With HSE, we obtain for ferrous pyrophosphate(010) (#14) (film thickness 9.8 Å) a max. atomic spin moment ms of 3.580 μ_B. With r2SCAN+rVV10, we obtain for Na3CrSiCO7 (#11) a max. atomic spin moment ms of 2.516 μ_B.